Calculated properties

When Au substituting for Rh in Zr5Rh2Pt (Fmmm) (1 in 8) is calculated with r2SCAN, the substitutional energy is 0.6 eV.
When substitutional Cd on the Pd site in L12 TiPd3 (Pm-3m, #221) (1/24 substitution) is calculated with LDA (remark: doubtful: it includes the strain energy of another functional's geometry), the substitutional energy is 1.7 eV.